Simulation summary

Formula  System  Method  Remark  Length of the new In-O bond in the product [Å]
a-InGaZnO₄ with 6.9 OH/nm²  reaction O-In(acac)2* + H2O → O-In(OH)(acac)* + Hacac (co-reactant's ligand exchange; following O-H* + In(acac)3 → O-In(acac)2* + Hacac; the grafted In is bonded to two O of the surface), 1.16 nm² supercell  r2SCAN+rVV10  one patch of a glass that a learned potential made  1.99
hydroxylated β-Ga2O3(010), with 5.8 terminal OH and 5.8 bridging OH per nm²  reaction O-H* + InCp → O-In* + CpH (first ligand exchange), 1.37 nm² cell  r2SCAN+rVV10  -  2.21
a-Al₂O₃ (7.2 OH/nm²)  reaction O-H* + InMe3 → O-InMe2* + CH4 (InMe3 = trimethylindium), surface cell area 1.11 nm²  r2SCAN+rVV10  one patch of a glass that a learned potential made; the slab has a lower form  2.22